Calculated properties

| formula | space group | system | method | defect formation enthalpy ΔHf [eV] |
|---|---|---|---|---|
| AuLa2Sb4 | P-4m2, No. 115 | neutral point defect Sb_Au, 28 atoms per supercell, pure elements as reference | PET-OMat-S (machine-learned potential) | 1.19 |